cadmium hafnate (CdHfO3) (space group R3c) by DFT-LDA -> formation enthalpy -3.0 eV per atom
Al2InScO6 (space group R3) by DFT-LDA -> formation enthalpy -3.2 eV per atom
ordered Cs1.5Rb1.5AuGe4 (space group Pmm2) by r2SCAN meta-GGA (remark: doubtful: it includes the strain energy of another functional's geometry) -> formation enthalpy -0.3 eV per atom
rhombohedral tungsten disulfide by PET-OMat-S+D3(BJ) (machine-learned potential) -> formation enthalpy -0.9 eV per atom [measured: WS2 (P63/mmc): formation enthalpy -62 kcal/mol (298 K)]
ordered In0.5Ga0.5P0.25As0.5Sb0.25 (space group Pm) by MACE-MPA-0 (machine-learned potential) -> formation enthalpy -0.2 eV per atom
Bi3Sb3Se4Te5 (space group Cm), 2D slab, 1L by PBE+D3(BJ) -> formation enthalpy -0.2 eV per atom
ordered MgGe0.5Si0.5N2 (space group Pc) by optB88-vdW -> formation enthalpy -1.2 eV per atom
3R-MoSe2 (space group R3m) by r2SCAN+rVV10 (remark: doubtful: it includes the strain energy of another functional's geometry) -> formation enthalpy -0.7 eV per atom [measured: MoSe2 (P63/mmc): formation enthalpy -234.4 kJ/mol (298 K, fluorine combustion calorimetry)]
PdPtS2 (space group I4122) by r2SCAN+rVV10 -> formation enthalpy -0.5 eV per atom
LaSr (space group P-6m2) by DFT (PBEsol) -> formation enthalpy 0.2 eV per atom
NaP2BiSe6 (space group P21) by PET-OMat-S (machine-learned potential) -> formation enthalpy -0.4 eV per atom
Ga2PAs (space group Pmc21) by vdW-DF -> formation enthalpy -0.4 eV per atom
AuNiSb2 (space group P-3m1) by DFT (PBE) -> formation enthalpy -0.2 eV per atom
ordered Al0.5Ga0.5P0.25As0.5Sb0.25 (space group P2) by r2SCAN meta-GGA -> formation enthalpy -0.4 eV per atom
ordered Si0.125Ge0.875 (space group P-43m) by r2SCAN meta-GGA -> formation enthalpy 0.0 eV per atom
ordered HgS0.5Te0.5 (space group R3m) by r2SCAN meta-GGA (remark: doubtful) -> formation enthalpy -0.2 eV per atom